DFT results

wurtzite GaN [P63mc], Sc on Ga's site next to a vacancy of Ga, net spin 2 μB at charge +1 and 3 μB at charge 0 by DFT-HSE06 (remark: may be a broken-symmetry spin state; the spin is unsure; the pair isn't bound at some charges) -> mass-weighted displacement ΔQ between the charge states (+1/0) 1.60 amu^½ Å, largest displacement of an atom between the charge states (+1/0) 0.15 Å
polar orthorhombic (Pca21) Hf0.5Zr0.5O2, (001) film at +1% biaxial strain, one quasi-random Hf16Zr16O64 cell, uniform polarization reversal through the tetragonal structure by DFT-PBEsol (remark: the same calculation in r2SCAN+rVV10 missed its lab check; real films switch at far lower fields) -> intrinsic coercive field from the path's steepest slope (forward) 13.4 MV/cm, intrinsic coercive field from the path's steepest slope (backward) 13.3 MV/cm
NH3-aided aqueous reaction of water with the InAs model cluster In(OH)2(H2O)-AsH2 that breaks the In–As bond, 3 additional explicit waters, etchant concentration 1 mol/L, via initial coordination of the entering group to the metal by ωB97M-V/C-PCM//B3LYP-D4 (remark: this method missed its lab check; the change with temperature is unreliable; the metal has fewer neighbors than in many solids, so may react far more easily than its film; the metal may hold too few waters; ωB97M-V's barriers on metals are below measured ones) -> log10 of the Eyring rate per bond in s⁻¹ (80 °C, 1 mol/L of etchant) -5.5
W [Im-3m], free-standing 2.92 nm thick (110) film, 13 atomic layers by RPBE on rescaled r2SCAN geometries (remark: not checked against measurements) -> excess energy over the bulk crystal (0 K) 0.216 eV/atom, excess energy per nominal surface area (0 K) 3.10 J/m²
rutile GeO2 [P42/mnm], N on O's site, neutral, 1 unpaired electron, 1e20 defects/cm³, averaged over directions by HSE06 (partly with r2SCAN force constants) + T-matrix and Boltzmann transport (remark: the same calculation in r2SCAN missed its lab check; leaves out scattering by the defect's spin or reorientation) -> lattice thermal conductivity at 200 K 90.1 W/(m K), lattice thermal conductivity at 400 K 35.7 W/(m K), lattice thermal conductivity at 600 K 22.4 W/(m K)
tetragonal rutile SnO2, point defect Vac_Sn, charge -2, spin 1, about Ci symmetry, nucleus: Sn with 6 O at 1.93 to 2.12 Å, 2.1 Å from the atom with the most spin, mean of 2 alike by DFT-HSE06 (remark: this charge is never the stable one; the isotropic part lacks core polarization) -> isotropic ¹¹⁹Sn hyperfine coupling a 79.9 MHz, axial ¹¹⁹Sn hyperfine coupling b (A∥ = a + 2b) 3.15 MHz
a parallel bilayer of GaSe-type AlS on H-MoTe2 sliding from AbA BccB to AbA CaaC stacking, sites lettered from the bottom, anions in capitals, strained to a common lattice by rev-vdW-DF2 (remark: not checked against measurements) -> lattice constant 3.545 Å, change in the electrostatic potential step (vacuum above minus below) -10.1 mV, switchable 2D polarization (half the magnitude of the change in the vertical dipole per area) 0.045 pC/m
LaB6 [Pm-3m], r2SCAN structure by DFT-PBEsol -> product ρλ of resistivity and mean free path (constant mean free path) 16.3 ×10⁻¹⁶ Ω m²
Si2ON2 [Cmc21], Ir on Si's site by DD-RSH-CAM -> distance from the Ir atom to its nearest neighbour, O (charge +2) 1.78 Å, displacement of the Ir atom from the lattice site (charge +2) 0.16 Å, distance from the Ir atom to its nearest neighbour, O (charge +1) 1.78 Å, displacement of the Ir atom from the lattice site (charge +1) 0.22 Å, distance from the Ir atom to its nearest neighbour, O (charge 0) 1.87 Å, displacement of the Ir atom from the lattice site (charge 0) 0.28 Å
reaction in water with HCl and Sn(OH)2(CH3)(OSn(OH)2(CH3)) as reactants and SnCl(OH)2(CH3) and Sn(OH)3(CH3) as products, un-ionized molecules at 1 M in pure water, without explicit solvation by r2SCAN-D4/SMD//B3LYP-D4 (remark: checked against only a few measurements) -> Gibbs energy of reaction at 25 °C -73.5 kJ/mol
the reaction Ir(chd)* → Ir(cyclo[CH2CHCHCHCHCH])* + H* on Ir(211), chd: 1,3-cyclohexadiene by harmonic transition-state theory on RPBE//rev-vdW-DF2 (remark: the barrier may be far too high, as the path may not begin at the reactant's lowest pose) -> log10 of the forward rate constant in s⁻¹ (200 °C) 6.4, log10 of the forward rate constant in s⁻¹ (300 °C) 7.6, log10 of the forward rate constant in s⁻¹ (400 °C) 8.4, log10 of the backward rate constant in s⁻¹ (300 °C, per site at unit coverages) 2.4
amorphous In-Ga-Zn oxide (In:Ga:Zn = 1:3:2), O atom (bonded to 1 Ga and 2 Zn at 1.80 to 2.00 Å), defect-free, quenched sample 4 by DFT-r2SCAN (remark: such values missed their lab check; a learned potential made the glass) -> quadrupole coupling C_Q of ¹⁷O 5.22 MHz, field-gradient asymmetry η 0.79
neutral Pd atom interacting with a neutral Xe atom in vacuum, lowest electronic state found, unrestricted calculation by scalar-relativistic r2SCAN -> expectation value of S² (1.4 Å apart) 0.00, expectation value of S² (1.5 Å apart) 0.00, expectation value of S² (1.6 Å apart) 0.00, expectation value of S² (1.8 Å apart) 0.00, expectation value of S² (2 Å apart) 0.00, expectation value of S² (2.2 Å apart) 0.00
β-Si3N4 [P63/m], Sb on N's site, charge +1, spin 1/2, on the N site with 3 Si at a mean 1.74 Å, about Cs symmetry, nucleus: Sb with 3 Si at 2.41 to 2.61 Å and 2 N at 2.69 Å, part of the defect and with the most spin by DFT-HSE06 (remark: this charge is never the stable one; the isotropic part lacks core polarization) -> principal ¹²¹Sb hyperfine value (smallest in size) -362 MHz, principal ¹²¹Sb hyperfine value (middle in size) -368 MHz, principal ¹²¹Sb hyperfine value (largest in size) 732 MHz
an adlayer of SiF on Si-terminated C54-TiSi2(111), 1.36 nm² cell by RPBE//rev-vdW-DF2 (remark: not checked against measurements; the surface itself rearranges; at best metastable in rev-vdW-DF2) -> mean formation energy per adsorbate (13.2 per nm², against HF(g), SiH4(g) and H2(g)) -0.52 eV
zinc-blende BN, Vac_B-C_B associate, lowest-energy configuration for each charge state by DFT-HSE06 (remark: not checked against measurements) -> relaxation volume (charge 0) -0.3 Å³, slope of the formation energy with tensile biaxial strain in the (001) plane (charge 0, minimum over orientations) -18 meV/%, slope of the formation energy with tensile biaxial strain in the (001) plane (charge 0, maximum over orientations) 25 meV/%, slope of the formation energy with tensile strain under uniaxial stress along [110] (charge 0, minimum over orientations) -50 meV/%, slope of the formation energy with tensile strain under uniaxial stress along [110] (charge 0, maximum over orientations) 42 meV/%
beta-Ga2O3, point defect C_O, at the 4i position with 3 Ga nearest neighbours at 1.87 Å on average by DD-RSH-CAM -> distance from the C atom to its nearest neighbour, Ga (charge -1) 1.88 Å, displacement of the C atom from the lattice site (charge -1) 0.09 Å
a-InGaZnO4, Zn atom (bonded to 4 O; 2.81 Å from the defect) at an O vacancy holding one H (charge +1; as H on metal; the missing O was bonded to 1 In, 1 Ga and 1 Zn; nearest metals Ga at 1.7 Å, Zn at 2.1 Å, In at 2.3 Å, Zn at 2.8 Å and Zn at 3.0 Å) by DFT-r2SCAN (remark: such values missed their lab check; a learned potential made the glass) -> quadrupole coupling C_Q of ⁶⁷Zn -17.1 MHz, field-gradient asymmetry η 0.78
methylated a-SiO2 slab modeling SiOCH, bearing 2.8 Si-CH3 groups and 1.4 OH groups per nm², reaction [C5H8O2]H* + RuO4 → [C5H8O2]ORuO2(OH)* at a full inhibitor layer of pivalic acid (bound by tBuCOOH + OH* → C5H9O2* + H2O; 0.7 per nm²), lateral cell area: 1.45 nm² by rev-vdW-DF2//r2SCAN+rVV10 (remark: not checked against measurements; one patch of a glass that a learned potential made; the slab may have a lower form) -> transition-state energy (relative to the separated reactants) 0.79 eV, activation barrier (from the adsorbed state) 1.25 eV, reaction energy (from the separated reactants to the adsorbed products) -0.97 eV
Gd substituting for Hf at the 180° domain wall on (010) in ferroelectric orthorhombic (Pca2_1) HfO2, with the tetragonal pattern reversed and the polar layers in register, which is locally Pbca, charge -1, defect at (0, 0, 0) of the non-polar parent's cell, one defect per 53 Å² of wall, wall moving with oxygen staying in its cation tetrahedron by r2SCAN on r2SCAN+rVV10 geometries (remark: not checked against measurements) -> barrier for the same area of wall without the defect 2.063 eV
gaseous dichlorodioxotungsten (WO2Cl2), O atom (bonded to W; one of 2 alike), free molecule by PBEsol ΔSCF on r2SCAN+rVV10 geometries (remark: its lab check passed, but lacked some of these elements) -> core-level O 1s binding energy (from the vacuum level, calibrated to one measured line) 538.22 eV, core-level O 1s binding-energy shift (relative to O bonded to 2 H in gaseous H2O) -1.68 eV
the reaction Al(EtCp)Cl2* → Al(EtCp)Cl* + Cl* on Al/Ir-terminated IrAl(110) by r2SCAN+rVV10//rev-vdW-DF2 (remark: the same calculation in rev-vdW-DF2 missed its lab check) -> activation barrier from the adsorbed reactant 0.46 eV, energy of the transition state relative to the gas-phase reactant -3.16 eV
I_Ni in NiSi(111) (Ni/Si-terminated, site depth 4.0 Å), shortest axis b, longest axis c by r2SCAN+rVV10 on rescaled rev-vdW-DF2 geometries (remark: the same calculation in rev-vdW-DF2 missed its lab check on pure metals; metastable, as a structure with a displaced host atom lies over 1 eV lower) -> substitution energy (I taken from gaseous HI minus ½ H2, Ni returned to ferromagnetic solid Ni) 6.55 eV
(0001) surface of LaF3, ligand transfer F* + SiBr4 → Br* + SiFBr3, which hands Br to a top La atom (originally bonded to 9 F), lateral cell area of 1.33 nm² by ωB97M-V//r2SCAN+rVV10 (remark: not checked against measurements) -> adsorption energy before reaction (negative if bound) -0.71 eV, reaction energy (from the separated reactants to the separated products) -0.83 eV, reaction energy (from the separated reactants to the adsorbed products, before desorption) -1.55 eV, desorption energy of the gaseous product 0.72 eV